DFT results

Q: What does PBEsol give for the Hf2GaC(11-20) surface in P63/mmc, No. 194 (8.1 Å thick)?
A: The specific surface energy is 2.49 J/m^2.

Q: What does PBEsol+D4 give for the CaAl4(100) surface in I4/mmm, No. 139 (4.3 Å thick)?
A: The specific surface energy is 1.09 J/m^2.

Task: estimate the HSE06 result for the Sc2PtPdGa4(010) surface in Amm2, No. 38 (8.4 Å thick) (remark: doubtful: it includes the strain energy of another functional's geometry).
Answer: specific surface energy 1.58 J/m^2

Task: estimate the PBEsol result for the Zr3NbN3(001) surface in Cmcm, No. 63 (9.2 Å thick).
Answer: specific surface energy 1.75 J/m^2

Q: What does LAK give for the cesium magnesium tribromide(10-10) surface in P63/mmc, No. 194 (19.6 Å thick) (remark: doubtful: it includes the strain energy of another functional's geometry)?
A: The specific surface energy is 0.14 J/m^2.

Q: What does r2SCAN+SOC give for the Mg2Pd4In3(11-20) surface in P-3m1, No. 164 (9.1 Å thick) (remark: doubtful: it includes the strain energy of another functional's geometry)?
A: The specific surface energy is 0.92 J/m^2.

Q: What does PET-OMat-S (machine-learned potential) give for the MgZr2In(100) surface in I4/mmm, No. 139 (10.9 Å thick)?
A: The specific surface energy is 1.28 J/m^2.

Task: estimate the PET-OMat-S (machine-learned potential) result for the FeCo2(110) surface in C2/m, No. 12 (6.8 Å thick).
Answer: specific surface energy 2.47 J/m^2

Q: What does r2SCAN+SOC give for the (001) surface of Nb4GeSe8 in F-43m (10.4 Å film) (remark: doubtful: it includes the strain energy of another functional's geometry)?
A: The specific surface energy is 0.27 J/m^2.

Q: What does rev-vdW-DF2 give for the dinickel silicide(010) surface in Pmmn, No. 59 (7.5 Å thick) (remark: doubtful: it includes the strain energy of another functional's geometry)?
A: The specific surface energy is 2.13 J/m^2.

Task: estimate the N12 result for the ytterbium hexaboride(110) surface in Pm-3m, No. 221 (11.6 Å thick) (remark: doubtful: it includes the strain energy of another functional's geometry).
Answer: specific surface energy 3.21 J/m^2

Q: What does r2SCAN+D3(BJ)-ATM give for the (100) surface of La2PdO2 in I4/mmm (5.9 Å film)?
A: The specific surface energy is 1.15 J/m^2.

Q: What does PBEsol give for the NpAsTe(100) surface in P4/nmm, No. 129 (8.1 Å thick)?
A: The specific surface energy is 1.06 J/m^2.

Q: What does PBEsol give for the LaScNiS3(010) surface in P21/m, No. 11 (3.7 Å thick)?
A: The specific surface energy is 0.86 J/m^2.

Task: estimate the HSE06 result for the CaPtAl4(110) surface in Cmcm, No. 63 (12.1 Å thick) (remark: doubtful: it includes the strain energy of another functional's geometry).
Answer: specific surface energy 1.32 J/m^2

Q: What does vdW-DF2 give for the CaPtAs(110) surface in Pmc21, No. 26 (3.9 Å thick) (remark: doubtful: it includes the strain energy of another functional's geometry)?
A: The specific surface energy is 0.80 J/m^2.

Q: What does MEAM (force field) give for the (110) surface of FeCoNi in P4/mmm (5.2 Å film)?
A: The specific surface energy is 2.09 J/m^2.

Q: What does r2SCAN give for the RhNi3(0001) surface in P63/mmc, No. 194 (8.2 Å thick)?
A: The specific surface energy is 1.99 J/m^2.

Task: estimate the r2SCAN result for the Sc2Te(100) surface in C2/m, No. 12 (15.0 Å thick) (remark: doubtful: it includes the strain energy of another functional's geometry).
Answer: specific surface energy 0.61 J/m^2

Task: estimate the HSE06 result for the Mg3La4Ge(110) surface in P4/mmm, No. 123 (13.9 Å thick) (remark: doubtful: it includes the strain energy of another functional's geometry).
Answer: specific surface energy 0.81 J/m^2

Q: What does LDA give for the Ag2TlAsS4(001) surface in I222, No. 23 (12.1 Å thick)?
A: The specific surface energy is 0.28 J/m^2.

Q: What does PBEsol give for the (100) surface of ZrTiAs2Te2 in Imm2 (7.2 Å film)?
A: The specific surface energy is 1.22 J/m^2.

Q: What does vdW-DF-cx give for the Mg6MnGa2(10-10) surface in P-62m, No. 189 (6.9 Å thick) (remark: not the ground state; doubtful: it includes the strain energy of another functional's geometry)?
A: The specific surface energy is 0.90 J/m^2.

Task: estimate the PBEsol result for the LiMgPtSb(110) surface in F-43m, No. 216 (9.1 Å thick).
Answer: specific surface energy 0.60 J/m^2